Computed values

vacant O site with 2 N occupying 2 adjacent O sites, near the amorphous Al2O3/amorphous In3GaZn2O8 interface, z = 0.4 Å into amorphous Al2O3, with z = 0 at interface 1; HISS (remark: one site in one model; the same calculation in HSE06 missed its lab check); transition level above valence band of amorphous In3GaZn2O8 (+1/0): 2.13 eV